Calculated properties

dangling bond on an N atom bonded to three Ga, near Si3N4/polar-Al0.25Ga0.75N interfaces, 0.9 Å into the Al0.25Ga0.75N from interface 2, the N face, (000-1), of Al0.25Ga0.75N against Si3N4, total charge 0, reaction: N-H + H′2 → N-H′ + HH′ | RPBE (remark: one path at one site in one model; an end point may not be fully relaxed; not checked against measurements) | energy of the initial state relative to the neutral passivated site alone and H2 in the gas: 1.22 eV
Si dangling bond back-bonded to three O atoms near the Si(001)/SiO2 interface, model 2, 2.6 Å into the amorphous SiO2 from interface 1, total charge 0, reaction: Si-H + H′2 → Si-H′ + HH′ | r2SCAN meta-GGA (remark: one path at one site in one model; the same calculation in HSE06 missed its lab check) | energy of the initial state relative to the neutral passivated site alone and H2 in the gas: -0.03 eV | energy of the transition state relative to the neutral passivated site alone and H2 in the gas: 2.71 eV | energy of the final state relative to the neutral passivated site alone and H2 in the gas: 0.00 eV
an N dangling bond (backed by two Si and one Ga) near the interface of Si3N4 on the polar faces of GaN, 1.3 Å into the amorphous Si3N4 from interface 1, the Ga face, (0001), of GaN against Si3N4, total charge 0, reaction: N-H + H′2 → N-H′ + HH′ | RPBE (remark: one path at one site in one model; an end point may not be fully relaxed; not checked against measurements) | energy of the initial state relative to the neutral passivated site alone and H2 in the gas: 1.53 eV
a Si dangling bond (backed by two N and one O) near the interface of Si4O5N2 on Si(001), 1.9 Å into the amorphous Si4O5N2 from interface 1, total charge 0, reaction: Si-H + H′2 → Si-H′ + HH′ | r2SCAN meta-GGA (remark: one path at one site in one model; not checked against measurements) | energy of the initial state relative to the neutral passivated site alone and H2 in the gas: -0.03 eV | energy of the transition state relative to the neutral passivated site alone and H2 in the gas: 2.71 eV | energy of the final state relative to the neutral passivated site alone and H2 in the gas: -0.03 eV
Si dangling bond (back-bonded to two Ge and one O) near the HfO2/SiO2/Si0.75Ge0.25(001) interface with Si0.75Ge0.25 strained to Si, 0.4 Å into the Si0.75Ge0.25 from interface 4, the lower (001) face of Si0.75Ge0.25 against SiO2, total charge 0, reaction: Si-H + H′2 → Si-H′ + HH′ | HISS (remark: one path at one site in one model; the reactants have a lower arrangement; the same calculation in HSE06 missed its lab check) | energy of the initial state relative to the neutral passivated site alone and H2 in the gas: 0.49 eV
an O dangling bond (backed by one Ge) near the interface of GeO2 on Ge(001), 5.0 Å into the amorphous GeO2 from interface 2, total charge 0, reaction: O-H + H′2 → O-H′ + HH′ | RPBE (remark: one path at one site in one model; not checked against measurements) | energy of the initial state relative to the neutral passivated site alone and H2 in the gas: 0.08 eV | energy of the transition state relative to the neutral passivated site alone and H2 in the gas: 2.82 eV | energy of the final state relative to the neutral passivated site alone and H2 in the gas: 0.08 eV